Calculated properties

r2SCAN predicts that cubic MnRu₃Si₄ (Im3̄m, #229) has a volume of 12.0 Å³ per atom.
r2SCAN predicts that MgBeH4 (Cmcm) has a bulk modulus of 36 GPa.
derived from DFT (r2SCAN) predicts that triclinic (NH₄)₂Rb₃Al₄TaF₂₂ (P1, #1) (start: r²SCAN) has a band gap of the r2SCAN run from which G0W0 starts of 4.98 eV.
HSE06 predicts that rhombohedral FrAcPo₂ (R3̄m, #166) has a theoretical band gap of 2.22 eV.
r2SCAN gives cubic FeNi₃Al₄ (Im3̄m, #229) a bulk modulus of 166 GPa.
r2SCAN predicts that trigonal Co₂SbO₆ (P3̄1m, #162) has a net moment of 0.11 μB per atom.
r2SCAN predicts that orthorhombic HfW₂O₆ (Pbcn, #60) has a density of 10.31 g/cm³, an energy above competing phases of 43 meV/atom, a cohesive energy of 7.00 eV/atom and a states at Fermi level of 0.11 per eV per atom.
r2SCAN predicts that VTcO4 (I41md) has a largest atomic moment of 1.50 μB, a magnetisation of 0.00 T and a lead of parallel spins over the best other order of -18 meV per magnetic atom.
r2SCAN predicts that monoclinic Sc₂CrMoN₄ (C2, #5) has an energy of formation of -1.40 eV per atom.
r2SCAN predicts that orthorhombic KLiO₂ (Pmmn, #59) has an energy of formation of -1.28 eV per atom.
r2SCAN+rVV10 gives CuAuSe (Pnma) a net moment of 0.00 μB per atom.
r2SCAN+U gives trigonal La₇Ti₄OsO₂₁ (P3̄c1, #165) a net moment of 0.00 μB per atom.